Computed values

## SnZnCo2 (P4/mmm, No. 123), no spin
PBEsol results
density of states within about 0.4 eV of the Fermi level: 0.706 states/eV per atom
energy relative to the ferromagnetic start: 1.94 meV per Co atom

## TiSiC2 (R3m, No. 160)
PET-OMat-S+D3(BJ) (machine-learned potential) results
shear modulus (Hill average): 64.48 GPa
Young's modulus (Hill average): 172.9 GPa
elastic constant C11: 327.6 GPa
elastic constant C12: 108.7 GPa
elastic constant C13: 96.69 GPa
elastic constant C33: 366.7 GPa